When VPt$_{3}$S$_{8}$ (space group P$\bar{3}$m1, no. 164) is calculated with HSEsol, the maximum atom-resolved spin moment is 1.242 μ_B.

When YWN$_{3}$ (space group Pmc2$_{1}$, no. 26) is calculated with PET-OMAD-S+D3(BJ) (machine-learned potential) (remark: doubtful: it relaxed to a cell whose proportions differ from the given one's by over 8%), the atomic volume is 12.1 A^3/atom.